Formula, Symmetry, System, Theory, Ideal shear strength [GPa], Shear strain at the peak stress [%]
ordered GaZrTe₀.₅Se₀.₅, No. 99, "plane: (0 0 1), along: 1 0 0", r2SCAN+rVV10, 4.7, 10